Calculations on hexagonal Al3C3Sc (space group P6_3/mmc) with HSE06 hybrid DFT yield a calculated band-gap energy of 0.75 eV. Calculations on trigonal AlAs2Ga2N (space group P3m1) with HSE06 hybrid DFT yield a calculated band-gap energy of 0.00 eV. With r2SCAN meta-GGA, we obtain for Cs2KMoBr6 (space group Fm-3m) a calculated band-gap energy of 2.38 eV. Calculations on tetragonal Be4HgTe5 (space group I-4m2) with PBEsol0 yield a calculated band-gap energy of 2.57 eV.